Formula & Space group & Case & Functional & Density of electronic states g(E) within roughly 0.4 eV on either side of the Fermi level [states/eV per atom] \\
\hline
MgY2Ag5 & I4/mmm, #139 & neutral point defect V_Ag (next to 8 Ag, 4 Mg and 2 Y), supercell size: 32 atoms & DFT (PBEsol) & 0.568 \\
HfRhAs & Pnma, #62 & neutral point defect B_i, supercell size: 24 atoms & HISS & 0.248 \\